Compound; Symmetry; System; Functional; Computed energy gap [eV]
AlSnSe3; P-31m; on the lattice of InSnSe3; HSE06+D3(BJ); 0.63
Cs2SrZnBi2; P-4m2; -; HSE06 hybrid DFT; 0.58
CsI2; C2/m, no. 12; +2% biaxial strain in the (100) plane, other dimensions held; HSE06 hybrid DFT; 2.36
NbTiC; P4/nmm, no. 129; -; PBEsol+DMFT; 0.00